Calculations on interstitial N in alpha-Al2O3 (space group R-3c) (charge 0, spin 1/2, about C1 symmetry, nucleus: Al with 6 O at 1.72 to 1.98 Å, 2.51 Å from the atom with the most spin) with r²SCAN on HSE06 geometries (remark: the isotropic part lacks core polarization) yield an isotropic ²⁷Al hyperfine coupling a of 12.1 MHz and an axial ²⁷Al hyperfine coupling b (A∥ = a + 2b) of 2.97 MHz.